Computed values

Formula & Space group & System & Method & Remark & Result \\
\hline
Sr2Ca4La & No. 156 & - & WC & - & density of states within about 0.2 eV of the Fermi level 1.382 states/eV per atom \\
CoGa2Al6 & P-62m & (10-10) surface, 5.9 Å film & HSE06 & - & density of states within about 0.2 eV of the Fermi level 0.316 states/eV per atom \\
(110) ordered Sn0.4Si0.2Ge0.4 surface & No. 12 & 9.7 Å film & PBEsol & doubtful & density of states within about 0.2 eV of the Fermi level 0.470 states/eV per atom \\
ZrIrCuAl & No. 216 & - & MS1 & - & density of states within about 0.2 eV of the Fermi level 0.652 states/eV per atom; mean Fermi velocity 3.797 10⁵ m/s \\